Simulation summary

| Compound | Symmetry | System | Theory | Remark | Formation energy [eV per atom] | experiment |
|---|---|---|---|---|---|---|
| monoclinic ZnSnAsP | Cc, monoclinic | - | PET-MAD-S 1.6+D3(BJ) (machine-learned potential) | - | -0.27 | - |
| tetragonal copper zinc sulfide CuZnS$_{2}$ | P$\bar{4}$m2, tetragonal | - | TPSS | doubtful: it includes the strain energy of another functional's geometry | -0.37 | - |
| orthorhombic niobium iridium silicide NbIrSi | Pnma, orthorhombic | - | GGA-PBEsol | - | -0.90 | - |
| hexagonal niobium telluride Nb$_{3}$Te$_{4}$ | P6$_{3}$/m, hexagonal | - | optB88-vdW | doubtful: it includes the strain energy of another functional's geometry | -0.37 | - |
| monoclinic gallium aluminum sulfide GaAlS$_{3}$ | Cm, monoclinic | - | GGA-PBEsol | - | -0.84 | - |
| monoclinic hafnium tantalum niobium carbide Hf$_{2}$TaNb$_{2}$C$_{5}$ | C2/m, monoclinic | - | WC | doubtful: it includes the strain energy of another functional's geometry | -0.83 | - |
| SrHfTe6 | Amm2 | - | LDA+SOC | doubtful: it includes the strain energy of another functional's geometry | -0.65 | - |
| SbVSe4 | P2/m | sheet, 1 layer | PBE+D3(BJ) | - | -0.27 | - |
| monoclinic yttrium thorium phosphide YTh$_{3}$P$_{8}$ | Pm, monoclinic | - | GGA-PBEsol | - | -1.09 | - |
| trigonal Mg$_{3}$S$_{2}$Te | P31m, trigonal | - | GGA-PBEsol | - | -1.19 | - |
| ZrTaN2 | P-3m1 | - | optB88-vdW | doubtful: it includes the strain energy of another functional's geometry | -1.36 | - |
| rhombohedral indium telluride InTe | R3m, rhombohedral | - | PBE+D3 | doubtful: it includes the strain energy of another functional's geometry | -0.33 | InTe (I4/mcm): formation enthalpy -17.2 kcal/mol (298 K) |